Computed values

At the DFT-r2SCAN level, La3Ni4O12 (R-3c) shows a formation energy from the elements of -1.95 eV/atom.